Calculated properties

With MACE-MPA-0 (machine-learned potential), we obtain for SrMgO2 (space group No. 123) a Hill-averaged shear modulus G_H of 70.18 GPa, an aggregate Young's modulus Y (VRH) of 171.2 GPa, a stiffness matrix element C11 of 188.8 GPa, a stiffness matrix element C12 of 54.54 GPa, a stiffness matrix element C13 of 55.47 GPa and a stiffness matrix element C33 of 209.6 GPa.
Calculations on TiWN (space group No. 8) (-1.5% biaxial strain in the (001) plane) with DFT-r2SCAN yield an atomic volume of 11.9 A^3/atom.
Calculations on zinc-blende gallium arsenide (space group No. 216) (-0.8% biaxial strain in the (001) plane) with DFT-PBE yield an energy difference ΔE with respect to the unstrained lattice of 1.151 meV per atom and a ⟨σ_∥⟩ (tension positive) of -0.878 GPa.
With PET-OMat-S (machine-learned potential), we obtain for WMoB (space group No. 156) a stiffness matrix element C44 of 123.3 GPa, a Poisson's ratio from the Hill-averaged bulk and shear moduli of 0.295, a polycrystalline longitudinal sound velocity of 5.865 km/s, a v_t (polycrystal) of 3.162 km/s and a θ_D^el of 447.0 K.
Calculations on HfSi4C4Sn (space group No. 160) with rev-vdW-DF2 yield an E_form of -0.06 eV/atom.
Calculations on a 2D sheet of VSnSe4 with DFT-PBEsol yield a density of electronic states g(E) within roughly 0.2 eV on either side of the Fermi level of 0.472 states/eV per atom.
With WC, we obtain for a sheet of WSe2 (+0.5% biaxial strain in its plane) an orientationally averaged effective hole mass (harmonic average) of 0.417 m_0.
With DFT-PBE, we obtain for ZrAl2 (space group P6/mmm) an atomic volume of 18.1 A^3/atom.